First-principles data

Q: What does r²SCAN give for tetragonal ZnBe<sub>15</sub>O<sub>16</sub> (space group P-4m2) (temperature: 300)?
A: The isotopically pure average lattice thermal conductivity at 300 K (r2SCAN, BTE) is 124.16 W/m-K, the four-phonon scattering rate of heat-carrying phonons normalized to their total rate at 300 K (Boltzmann equation, r2SCAN functional) is 4.2 % and the cutoff MFP giving half of the total lattice thermal conductivity at 300 K by the BTE with the r2SCAN meta-GGA is 66.5 nm.